DFT results

| Formula | System | Theory | Remark | Oxygen-17 quadrupolar coupling C_Q [MHz] |
|---|---|---|---|---|
| InGaZnO4 in a low-density amorphous state at 5.24 g/cm³ | O atom (bonded to 1 Ga and 3 Zn; 3.09 Å from the defect) at an O vacancy (charge +2; the missing O was bonded to 1 In, 1 Ga and 1 Zn; nearest metals In at 2.2 Å, Zn at 2.7 Å, Ga at 2.8 Å, Zn at 3.0 Å and Zn at 3.2 Å) | LAK on r2SCAN geometries | such values missed their lab check; a learned potential made the glass | 1.82 |